Calculated properties

With r²SCAN+rVV10, we obtain for a (100)-oriented surface of cesium tetrafluorobromate [Immm] an ionization potential (IP) of 6.67 eV.